{"formula": "spinel CdIn₂Se₄", "case": "+1.6% uniaxial strain along [111]", "xc": "PBE", "computed VBM–CBM gap [eV]": 0.00, "experiment": "unstrained CdIn2Se4 (α, P-42m): band gap 1.55 eV (indirect, photoconductivity)"}